DFT results

Task: estimate the DFT-PBEsol result for a (001) film of Rh3Ni4 (film thickness ~12 Å, {100}-oriented with respect to the parent cubic axes, Ru in place of the outermost Rh).
Answer: vacuum work function 5.28 eV

Task: estimate the DFT-HSE06 result for a neutral vanadium vacancy defect (Va_{V}) (4-fold site) in V4C3 (Cmmm, orthorhombic) (28-site supercell, μ_C at the C-rich limit) (remark: doubtful: it includes the strain energy of another functional's geometry).
Answer: E_f 2.90 eV

Q: What does MS-PBEl give for Mg6Rh2Pt (P-3m1, trigonal)?
A: The D(E) averaged from about 0.4 eV below to about 0.4 eV above EF is 0.317 states/eV per atom.

Task: estimate the DFT-HSE06 result for the (001) surface of WNiSi (Pnma) (13.9 Å film).
Answer: D(E) averaged from about 0.2 eV below to about 0.2 eV above EF 0.395 states/eV per atom